- amorphous InGaZnO4, Ga atom (bonded to 4 O; 3.85 Å from the defect) at an O vacancy holding one H (charge +1; as H on metal; the missing O was bonded to 2 Ga and 1 Zn; nearest metals Ga at 1.8 Å, Zn at 1.8 Å, Ga at 2.9 Å, Zn at 3.8 Å and Ga at 3.9 Å): r²SCAN (remark: not checked against measurements; a learned potential made the glass; without the cell's charged background, about 0.2 eV higher per unit of positive charge; with the core hole its sign may differ) initial-state Ga 1s binding-energy shift (relative to its element's mean in the defect-free film) 0.14 eV, initial-state Ga 1s binding-energy shift (relative to the same atom without the defect) -0.06 eV